Computed values

| formula | symmetry | system | functional | remark | mean electron effective mass [electron masses] |
|---|---|---|---|---|---|
| monoclinic C₁₆F₈I₂ | P2₁/c, monoclinic | external pressure of 6 GPa | r2SCAN+D3(BJ) | doubtful | 2.00 |
| triclinic Sn₂H₇N₃O₂ | P-1, triclinic | - | optB86b-vdW | - | 1.14 |
| triclinic C₈H₁₀N₂O₆ | P1, triclinic | +1.2% axial strain in the [100] direction | r2SCAN+D3(BJ) | - | 4.95 |
| monoclinic In₂Ga₄SeS₅ | Cm, monoclinic | - | r2SCAN+D3(BJ) | - | 0.20 |
| Ag2C2N2TeSe | P3m1 | - | PBEsol | - | 0.44 |
| tetragonal ordered BeS₀.₅Se₀.₅ | I-42d, tetragonal | -2% biaxial strain parallel to (100) | HSE06 | doubtful | 0.34 |
| trigonal Li₂Ti₇Nb₆O₃₀ | P3, trigonal | -1.5% axial strain in the [1-100] direction | HSE06 | doubtful | 2.20 |
| rhombohedral HgB₂GeO₆ | R-3, rhombohedral | - | r2SCAN | - | 0.48 |
| tetragonal LaYO₂Te | I4mm, tetragonal | (001) plane strained biaxially by -2.4%, remaining dimensions unchanged | r2SCAN | - | 4.88 |
| monoclinic Sr₃IrC₃P₂N | Pm, monoclinic | - | HSE06 | - | 1.83 |
| monoclinic ordered Ga₀.₄Al₀.₆As | Cm, monoclinic | - | SCAN+rVV10 | doubtful | 0.10 |
| trigonal Mg₃Cd₃S₄Se₂ | P3m1, trigonal | -1.5% biaxial strain parallel to (0001) | GAM | - | 0.21 |
| triclinic ordered ZnSiP₀.₅SbAs₀.₅ | P1, triclinic | P1 configuration, 50% heteroatomic pairs | r2SCAN | - | 0.15 |
| monoclinic C₄HN₅ | P2₁/c, monoclinic | +0.8% biaxial strain parallel to (010) | rVV10 | - | 2.51 |
| monoclinic C₁₂H₁₂S₄ | P2₁/c, monoclinic | external pressure of 1 GPa | TASK | doubtful | 9.22 |
| triclinic KPH | P1, triclinic | -1.5% axial strain in the [100] direction | vdW-DF2 | - | 0.47 |
| orthorhombic SrPb₃Zr₂S₄Te₄ | Amm2, orthorhombic | - | PBEsol | doubtful: the gap is so narrow that the bands may be inverted | 0.21 |
| CBrN | I4mm | - | r2SCAN+D3(BJ) | - | 0.74 |
| cubic Mg₂C | Fm-3m, cubic | (001) plane strained biaxially by -2.25%, remaining dimensions unchanged | PBEsol+D3(BJ) | - | 0.25 |
| As2S3 | P-1 | - | rev-vdW-DF2 | - | 0.61 |
| monoclinic ordered Cs₀.₅Rb₀.₅Ag₃Te₂ | C2/m, monoclinic | ε = +1.6% along [001], all other strain components zero | PBEsol | - | 0.66 |
| Cs2PbCl5Br | I4mm | - | PBEsol | - | 0.40 |
| monoclinic SOCl₂ | P2₁/m, monoclinic | - | rev-vdW-DF2 | doubtful | 4.91 |
| triclinic C₁₀H₁₂N₄O₅S | P1, triclinic | - | HISS | doubtful | 6.35 |
| trigonal Cd₅BeS₃Se₃ | P3m1, trigonal | - | PBEsol | - | 0.11 |
| triclinic C₁₆H₄F₆P₂Se₂ | P-1, triclinic | external pressure of 3 GPa | r2SCAN+D3(BJ) | doubtful: the cell isn't fully relaxed | 2.69 |
| triclinic C₂₀H₁₄N₂ | P-1, triclinic | external pressure of 1 GPa | r2SCAN+D3(BJ)-ATM | - | 2.61 |
| scheelite SrWO₄ | I4₁/a, tetragonal | +1.5% axial strain in the [110] direction | PBEsol | doubtful | 2.89 |
| rhombohedral ordered Na₀.₅Li₀.₅PbCl₃ | R3, rhombohedral | - | PBEsol | - | 1.34 |
| triclinic C₁₀H₁₈Br₂N₄O₂Sn | P-1, triclinic | - | HSE06+D3(BJ) | - | 1.99 |
| C11H24Cl6Al2Te2 | P-1 | - | PBEsol+D3(BJ) | doubtful | 4.86 |
| Ga5ScN6 | Pmm2 | - | MGGAC | - | 0.24 |